Compound, System, Functional, Remark, Lower principal value of the electrode's lattice-mismatch strain when fitted to the film (positive if stretched) [%], Principal strain ε_max of the electrode constrained to the film lattice (negative if compressive) [%]
short-circuited HfN(111)/AlN(0001)/HfN(111) capacitor with a wurtzite film and N-terminated electrodes, "8 cation planes thick, rock-salt HfN strained to fit the film, abrupt single-domain model", r2SCAN+rVV10, not checked against measurements, -2.8, -2.8
"TiN/o-Hf₀.₅Zr₀.₅O₂/TiN stack in short circuit ((001)-oriented Pca2_1 film, Ti-terminated (111) electrodes)", "8 cation planes thick, ordered alloy, at +2% biaxial strain, rock-salt TiN strained to fit the film, abrupt single-domain model, polarization counted from cubic fluorite", r2SCAN+rVV10, not checked against measurements, 3.2, 3.5
short-circuited TiN(111)/AlN(0001)/TiN(111) capacitor with a wurtzite film and Ti-terminated electrodes, "8 cation planes thick, rock-salt TiN strained to fit the film, abrupt single-domain model", r2SCAN+rVV10, not checked against measurements, 3.9, 3.9
short-circuited SrRuO₃/KNbO₃/SrRuO₃ (001) capacitor with a tetragonal P4mm film and SrO-terminated electrodes, "17 cation planes thick, ending in NbO2, cubic perovskite SrRuO3 strained to fit the film, abrupt single-domain model", r2SCAN+rVV10, not checked against measurements, 1.3, 1.3
wurtzite AlN(0001) capacitor with short-circuited Cu(110) electrodes, "8 cation planes thick, fcc Cu strained to fit the film, abrupt single-domain model", r2SCAN+rVV10, not checked against measurements, -2.1, 5.0
"MFM capacitor at 0 V (ferroelectric: Pca21 Hf₀.₅Zr₀.₅O₂ (001), both electrodes: Mo (001))", "8 cation planes thick, ordered alloy, bcc Mo strained to fit the film, abrupt single-domain model, polarization counted from cubic fluorite", r2SCAN+rVV10, not checked against measurements, 1.4, 5.6
a shorted capacitor of polar (Pca21) HfO2 (001) between Mo(110) electrodes, "6 cation planes thick, bcc Mo strained to fit the film, abrupt single-domain model, polarization counted from cubic fluorite", r2SCAN+rVV10, not checked against measurements, 0.3, 2.1
(001)-oriented ferroelectric Hf₀.₅Zr₀.₅O₂ film (Pca2_1) sandwiched between short-circuited NbN(001) electrodes, "8 cation planes thick, ordered alloy, rock-salt NbN strained to fit the film, abrupt single-domain model, polarization counted from cubic fluorite", r2SCAN+rVV10, not checked against measurements, 2.3, 6.6
"TiB₂/o-Hf₀.₅Zr₀.₅O₂/TiB₂ stack in short circuit ((001)-oriented Pca2_1 film, Ti-terminated (0001) electrodes)", "8 cation planes thick, ordered alloy, AlB2-type TiB2 strained to fit the film, abrupt single-domain model, polarization counted from cubic fluorite", r2SCAN+rVV10, not checked against measurements, -0.1, 0.2
polar orthorhombic HfO₂(001) thin film (space group Pca2_1) with silicon-terminated MoSi₂(001) top and bottom electrodes shorted together, "8 cation planes thick, tetragonal MoSi2 strained to fit the film, abrupt single-domain model, polarization counted from cubic fluorite", r2SCAN+rVV10, not checked against measurements, -0.9, 3.3
tetragonal P4mm KNbO₃(001) slab between two Ru-terminated RuAl(001) contacts held at the same potential, "17 cation planes thick, ending in KO, CsCl-type RuAl strained to fit the film, abrupt single-domain model", r2SCAN+rVV10, not checked against measurements, -5.8, -5.8
"MoN/o-HfO₂/MoN stack in short circuit ((111)-oriented Pca2_1 film, N-terminated (0001) electrodes)", "6 cation planes thick, NiAs-type MoN strained to fit the film, abrupt single-domain model, polarization counted from cubic fluorite", r2SCAN+rVV10, not checked against measurements, -5.9, -3.4
"Hf₀.₅Zr₀.₅O₂(100) thin-film capacitor (tetragonal P42/nmc phase, W(110) electrodes, short-circuited)", "8 cation planes thick, ordered alloy, clamped to the polar phase's lattice, pseudocubic indices, fourfold axis in the plane along the polar phase's long axis, bcc W strained to fit the film, abrupt single-domain model", r2SCAN+rVV10, not checked against measurements, 0.3, 2.1
short-circuited TaN(111)/Ga₀.₆₇Sc₀.₃₃N(0001)/TaN(111) capacitor with a wurtzite film and N-terminated electrodes, "8 cation planes thick, ordered alloy with zigzag chains of the rarer cation, rock-salt TaN strained to fit the film, abrupt single-domain model", r2SCAN+rVV10, not checked against measurements, 6.5, 6.5
short-circuited NbN(111)/Al₀.₇₅Y₀.₂₅N(0001)/NbN(111) capacitor with a wurtzite film and Nb-terminated electrodes, "8 cation planes thick, ordered alloy with zigzag chains of the rarer cation, rock-salt NbN strained to fit the film, abrupt single-domain model", r2SCAN+rVV10, not checked against measurements, 3.3, 7.4
Al(001)/P4mm-PbZr₀.₅Ti₀.₅O₃(001)/Al(001) junction in short circuit, "17 cation planes thick, ending in PbO, ordered alloy, fcc Al strained to fit the film, abrupt single-domain model", r2SCAN+rVV10, not checked against measurements, 0.1, 0.1